First-principles data

With PET-OMat-S (machine-learned potential), we obtain for ZrNb3C3 (R3m) (remark: doubtful: the cell is unstable against strain in DFT) an elastic stiffness c44 of 50.02 GPa, a ν_VRH of 0.328, an aggregate compressional wave velocity V_P of 6.595 km s⁻¹, a transverse elastic wave velocity in the polycrystal of 3.337 km s⁻¹ and a Debye temperature from elastic wave velocities of 471.1 K. Calculations on NiTi martensite (-1% [100] uniaxial strain) with LDA yield an electronic DOS in a window of about ±0.2 eV centered on the Fermi energy of 0.761 states/eV per atom, a Fermi velocity averaged over the Fermi surface of 1.962 10⁵ m/s, a strain energy of 0.400 meV atom⁻¹ and a σ (uniaxial, tension positive) of -1.049 GPa. Calculations on In3GaAs3Sb (Cm) with SevenNet-0 (machine-learned potential) yield a VRH shear modulus G of 16.48 GPa, a Young's modulus (Voigt–Reuss–Hill average) of 43.78 GPa, a ν_VRH of 0.328, an empirical-model Hv of 2.489 GPa, an aggregate compressional wave velocity V_P of 3.483 km s⁻¹ and a transverse elastic wave velocity in the polycrystal of 1.762 km s⁻¹. Calculations on BaMgCu2 (R-3m) with HSE06 (remark: without LO-TO splitting) yield an ω_max(Γ) of 259 cm⁻¹. With r2SCAN, we obtain for InAl2P2As (I-4m2) a mass density of 3.695 g cm⁻³, an average nearest-neighbor distance of 2.425 angstrom, a lattice parameter a of 4.013 angstrom, a unit-cell edge length c of 17.06 angstrom and an average distance from the In site to its 4 nearest neighbors of 2.537 angstrom. With HSE06, we obtain for Cu5AuIn2 (I4/mmm) (on the lattice of Pd5AuIn2) a calculated energy gap of 0.00 eV. Calculations on Sn3PbS3Se (Cm) with HSE06 yield an average volume per atom of 26.6 Å3/atom. Calculations on Ti5MoAu2 (P-4m2) with PET-OMat-S (machine-learned potential) (remark: without LO-TO splitting) yield an ω_max(Γ) of 316 cm⁻¹. Calculations on Ti2Rh2Co3Ni (Fmmm) (+2.4% [001] uniaxial strain) with PBEsol yield a frequency of the lowest Γ-point optical mode (negative values denote imaginary frequencies) of 102.0 cm⁻¹. Calculations on HfSe2Br2 (C2/m) with MACE-MPA-0+D3(BJ) (machine-learned potential) yield an average volume per atom of 26.7 Å3/atom. With HSE06, we obtain for InGaPAs (R3m) an E_f of -0.38 eV/atom. Calculations on W2ZnS4 (Fd-3m) with PET-MAD-S 1.6 (machine-learned potential) yield a VRH shear modulus G of 30.34 GPa, a Young's modulus (Voigt–Reuss–Hill average) of 84.45 GPa, an elastic stiffness c11 of 175.7 GPa, an elastic stiffness c12 of 106.7 GPa, an elastic stiffness c44 of 27.85 GPa and a ν_VRH of 0.392. Calculations on BaSbH (R3m) with r2SCAN-L yield a m_e* of 0.41 m₀. Calculations on Cu2GaAlS2Se2 (C2) with mBJ yield a calculated energy gap of 1.66 eV. With MACE-MPA-0 (machine-learned potential), we obtain for Ba2AuP (R-3m) a B_0 of 24 GPa. With HSE06, we obtain for In2Al2N3As (Cm) an electronic DOS in a window of about ±0.2 eV centered on the Fermi energy of 0.027 states/eV per atom. With N12, we obtain for Ba2CaSrTaNbO9 (P3m1) (remark: doubtful: it includes the strain energy of another functional's geometry) an E_f of -2.84 eV/atom. With optB86b-vdW, we obtain for VCrNi8 (P4/m) an electronic DOS in a window of about ±0.2 eV centered on the Fermi energy of 1.333 states/eV per atom. Calculations on LiScTe2 (R-3m) with PBEsol (remark: without LO-TO splitting) yield an ω_max(Γ) of 265 cm⁻¹. With BLYP, we obtain for CsAgMgTe2 (I-4m2) (remark: doubtful: it includes the strain energy of another functional's geometry) an E_f of -0.86 eV/atom. Calculations on CsHSe (Ama2) with LDA yield a m_e* of 0.30 m₀. With r2SCAN, we obtain for Al4S2Te3Se (P1) an average bond length from Te to its 3 closest atoms of 2.648 angstrom. Calculations on CaAuAs (P63mc) with LDA (remark: doubtful: it includes the strain energy of another functional's geometry) yield an E_f of -0.92 eV/atom. With HSE06, we obtain for SiO2 (Cc) a calculated energy gap of 7.53 eV. In experiments on SiO2 (quartz, P3121), the band gap is 9.0 eV (approximate).